Computed values

Al1 Pt1 (R$\bar{3}$m) by rev-vdW-DF2 => formation energy -0.8 eV/atom; vs measured: Al1 Pt1 (P213): formation enthalpy -47.95 kcal/mol (298 K)
B2 Br5 Cl1 (Pm) by r2SCAN+D3(BJ) => formation energy -0.8 eV/atom
Ge1 Ir2 Ti1 (Fm$\bar{3}$m) by r²SCAN => formation energy -0.4 eV/atom
Pb7S5Se2 (C2/m) by PET-MAD-S 1.6 (machine-learned potential) => formation energy -0.7 eV/atom
Bi1 Cu1 In1 Ni3 (P$\bar{6}$m2) by RPA@r2SCAN => formation energy 0.1 eV/atom
Al1 Cu1 O5 Sc2 (P3m1) by rev-vdW-DF2 => formation energy -2.7 eV/atom
Al5 Cd1 Ir6 (Cmmm) by GGA-PBEsol => formation energy -0.7 eV/atom
Rh8 V1 (I4/mmm) by DFT-LDA (remark: doubtful: it includes the strain energy of another functional's geometry) => formation energy -0.2 eV/atom
Co9 Ga2 Zn1 (P4/mmm) by GGA-PBEsol => formation energy 0.0 eV/atom
Ge3 Si13 (R3m) by r²SCAN => formation energy 0.0 eV/atom
Co13 Rh3 (Cmm2) by GGA-PBEsol => formation energy 0.0 eV/atom
Ge1 La1 Ru2 Si1 (I4mm) by WC (remark: doubtful: it includes the strain energy of another functional's geometry) => formation energy -0.8 eV/atom
Co2 Mg1 Pd9 (I4/mmm) by PET-OMat-S (machine-learned potential) => formation energy -0.1 eV/atom
Al2 Co1 Sn1 (Cmcm) by MACE-MPA-0 (machine-learned potential) => formation energy -0.2 eV/atom
Nb3 Ta1 Ti4 (P4/mmm) by MS-PBEl (remark: doubtful: it includes the strain energy of another functional's geometry) => formation energy 0.1 eV/atom
Ru6Al5Sn (Cmmm) by PET-OMat-S (machine-learned potential) => formation energy -0.5 eV/atom
Ba1 F6 Re1 (R$\bar{3}$m) by GGA-PBEsol => formation energy -2.8 eV/atom
Ca6 F1 N1 Si1 Sn1 (F$\bar{4}$3m) by DFT-LDA (remark: doubtful: it includes the strain energy of another functional's geometry) => formation energy -1.4 eV/atom
wurtzite-stannite Cu2HgGeS4 (Pmn21) by HSE => formation energy -0.4 eV/atom
Al3 Pt4 Y2 Zn1 (P$\bar{4}$m2) by GGA-PBEsol => formation energy -1.0 eV/atom
Au1 Ni3 S1 (Pm$\bar{3}$m) by r²SCAN => formation energy 0.0 eV/atom
Hf1 Re1 Se3 Te1 (P3m1) by vdW-DF => formation energy -0.6 eV/atom
Br2 Cl4 Cs1 Mn1 Na1 (I$\bar{4}$m2) by HSE => formation energy -1.3 eV/atom
B6 Cr1 V2 (P6/mmm) by GGA-PBEsol => formation energy -0.7 eV/atom
Co6PtNi (Pmm2) by GGA-PBEsol => formation energy 0.0 eV/atom
Mg2 Pd3 Pt1 (Cmmm) by mBEEF (remark: doubtful: it includes the strain energy of another functional's geometry) => formation energy -0.7 eV/atom
As1 Br1 C1 (R3m) by r2SCAN+rVV10 => formation energy 1.0 eV/atom
F5 Pd1 Tl2 (P4/mmm) by GGA-PBEsol => formation energy -1.5 eV/atom
Fe2 Ni1 W1 (P4/mmm) by PET-OMat-S (machine-learned potential) => formation energy 0.0 eV/atom
Zn2Sr (Fd-3m) by SCAN (remark: doubtful: it includes the strain energy of another functional's geometry) => formation energy -0.2 eV/atom
Ga1 Ge2 Ir3 (P6/mmm) by MACE-MPA-0 (machine-learned potential) => formation energy -0.2 eV/atom
TiMoInC (P63mc) by rev-vdW-DF2 (remark: doubtful: it includes the strain energy of another functional's geometry) => formation energy -0.5 eV/atom